DFT-PBEsol gives Cd4S3Te (P3m1) (-3.6% biaxial strain in the (0001) plane, other dimensions held) an E_strain of 30.86 meV/atom and a mean in-plane stress σ_∥ (positive = tensile) of -5.176 GPa.

GFN1-xTB (tight binding) gives Mo₄SSe₇ (P3m1, trigonal) (remark: doubtful: it relaxed to a cell whose proportions differ from the given one's by over 8%) an electron effective mass m* of 0.89 mₑ.

r2SCAN+rVV10 predicts that Tl₄HfSnF₁₂ (P3̄m1, trigonal) has an electron effective mass m* of 0.66 mₑ.

r2SCANh predicts that ScGe₂SbSe₅ (P3m1, trigonal) has a calculated bandgap energy of 1.2 eV.

DFT-PBE gives NaAuCl₂ (Amm2, orthorhombic) (remark: doubtful: it includes the strain energy of another functional's geometry) an enthalpy of formation of -0.8 eV atom⁻¹.

GFN1-xTB (tight binding) predicts that Si₄Ge₅C (R3m, rhombohedral) has a Voigt–Reuss–Hill shear modulus of 27.06 GPa, an E_VRH of 74.03 GPa, an elastic tensor component C11 of 126.3 GPa, an elastic tensor component C12 of 91.54 GPa, an elastic tensor component C13 of 61.13 GPa and an elastic tensor component C33 of 162.4 GPa.

PET-OMat-S (machine-learned potential) gives FeTaO₄ (F222, orthorhombic) (under uniaxial strain of +0.8% in the [100] direction) a cell volume per atom of 13 Å³ per atom.

HSE06@PBE predicts that SiGe (Cm, monoclinic) (biaxially strained by +1.6% in the (001) plane, cell otherwise fixed) has a calculated bandgap energy of 0.9 eV. Measurements on Si0.5Ge0.5 (alloy, amorphous) find an optical gap of 1.43 eV (film, hydrogenated a-Si,Ge:H, about 50 at.% Ge, magnetron sputtered, Tauc plot).

DFT (LDA) predicts that In2Al3As4Sb (R3m) has a calculated E_g^dir of 0.259 eV.

PET-MAD-S 1.6 (machine-learned potential) gives YSc₂AlN₄ (Cm, monoclinic) an enthalpy of formation of -1.9 eV atom⁻¹.

RPBE predicts that LiCaZn₂ (F4̄3m, cubic) has a cell volume per atom of 19 Å³ per atom.

MACE-MPA-0 (machine-learned potential) gives WMoGe2Si2 (P4/mmm) an incompressibility of 202 GPa.